formula & case & theory & remark & initial-state O 1s binding-energy shift (relative to its element's mean in the defect-free film) [eV] & initial-state O 1s binding-energy shift (relative to the same atom without the defect) [eV] \\
\hline
a-InGaZnO$_{4}$ & O atom (bonded to 2 In, 1 Ga and 1 Zn; 3.60 Å from the defect) at interstitial H (charge -1; as a hydroxyl; nearest metals Zn at 2.2 Å, Ga at 2.2 Å, Ga at 2.6 Å, Zn at 2.8 Å and In at 3.1 Å) & r2SCAN & not checked against measurements; a learned potential made the glass; metals trap two of the electrons, and in HSE06 such forms are almost never as stable as charge +1; includes a lasting rearrangement of the glass; without the cell's charged background, about 0.2 eV higher per unit of positive charge; with the core hole its sign may differ & -0.34 & -1.14 \\